## In₃GaTe₂Se₂ (space group P3m1), (0001) biaxial strain, ε_∥ = +3%, ε_⊥ = 0
PBE+D3(BJ) results
energy relative to the unstrained structure: 12.34 meV atom⁻¹
average in-plane normal stress (+ tensile, − compressive): 2.065 GPa

## wurtzite magnesium telluride (space group P6₃mc), (0001) plane strained biaxially by -1.2%
GGA-PBEsol results
low-frequency dielectric constant: 7.8
expt.: unstrained MgTe (β, wurtzite, P63mc): static permittivity = 6.1